Computed values

We ran r2SCAN on a freestanding nanowire (growth direction [100], diameter 1.73 nm) of Al₃Sc (space group Pm-3m, #221) (56 atoms per unit cell, composition Al₄₂Sc₁₄, T = 300 K, transport along the wire axis) (remark: not checked against measurements) and found that its G_ball is 10.3 G₀, its specific ballistic conductance Gb/A is 0.340 ×10¹⁵ S/m², its conductance per unit cross section relative to bulk in the ballistic limit is 0.585 and its conductivity ratio σ/σ_bulk assuming equal, constant relaxation times is 0.360.
When a N vacancy defect in 2H-AlN (charge +2, spin 1/2, about C3v symmetry, nucleus: Al with 4 N at 1.86 to 1.93 Å, 5.1 Å from the atom with the most spin, mean of 3 alike) is calculated with r2SCAN on HSE06 geometries (remark: the isotropic part lacks core polarization), the ²⁷Al isotropic hyperfine coupling constant is 3.31 MHz and the ²⁷Al dipolar hyperfine coupling b (A∥ = a_iso + 2b) is 0.49 MHz.
We ran HSE06 on an O atom (bonded to 2 Si at 1.62 to 1.63 Å with an angle of 143°; 5.2 Å from the defect's centre; 4.5 Å into the amorphous SiO2 from the interface) at an O vacancy (charge 0; 4.6 Å into the amorphous SiO2 from the interface) in a stack of layer of (100)-oriented o-Hf₀.₅Zr₀.₅O₂ with an amorphous SiO₂ underlayer (remark: one small model of the interface; the alloy is an ordered stand-in) and found that its ground-state intrinsic atomic orbital (IAO) charge on the oxygen atom is -0.92 e.
We ran transition-state theory on rev-vdW-DF2//r2SCAN+rVV10 on the reaction Ru(EtCp)(dmpd) → Ru(EtCp)* + dmpd* (Ru(EtCp)(dmpd) = (2,4-dimethylpentadienyl)(ethylcyclopentadienyl)ruthenium) at a full inhibitor layer of aniline (bound by aniline → C6H6N* + ½ H2; 4.5 per nm²) on bare TiN(100) (1.78 nm² cell, gas at 10 Pa) (remark: not checked against measurements; a surface atom is drawn up, over an unknown barrier; from a constrained structure, not a true saddle; its electronic state is in doubt; with estimated vibrations) and found that its log10 of the first-order rate constant for reaction of the adsorbed species, in s⁻¹, at 250 °C is -49.9.
We ran r2SCAN on interstitial H in amorphous In-Ga oxide (In:Ga = 1:2) (mean over O sites bonded to 2 In + 2 Ga) (remark: a learned potential made the glass; not checked against measurements) and found that its ΔE_site relative to the average oxygen site (charge +1) is 0.13 eV.
When butanethiol adsorbed on α-cristobalite SiO₂(101) with 4.9 Q³ silanols per nm² (10 Pa gas pressure, 1.63 nm² cell) is calculated with transition-state theory on HSE06-D3(BJ)//r2SCAN+rVV10 (remark: not checked against measurements), the log10 θeq of the intact molecule at 250 °C, neglecting reactions is -6.8.
When an In atom (bonded to 5 O at 2.09 to 2.18 Å) in a-InGaZnO (In:Ga:Zn = 5:1:3) (pristine structure from quench run 1) is calculated with HSE06 on r2SCAN geometries (remark: such values missed their lab check, which had only other elements; a learned potential made the glass), the C_Q(¹¹⁵In) is 303 MHz.
When the reaction GeH3SiH3(g) → GeH2SiH3* + H* (dissociative adsorption) at two bonded surface atoms (bare Si and bare Si) on otherwise hydrogen-covered (110) surface of silicon (1.25 nm² supercell) is calculated with r2SCAN+rVV10 (remark: this method missed its lab check on barriers), the reaction barrier with respect to the adsorbed initial state is 0.37 eV, the ETS relative to the separated reactants is -0.20 eV, the energy barrier in the reverse direction is 2.41 eV and the overall Ea (max. rise from any state to a later state) is 0.37 eV.